First-principles data

Crystal, Case, Method, Work function [eV]
Sc5GeS4, "(110)-oriented slab, t_film ≈ 12 Å, surface ∥ parent {210}_cubic", optB88-vdW, 3.02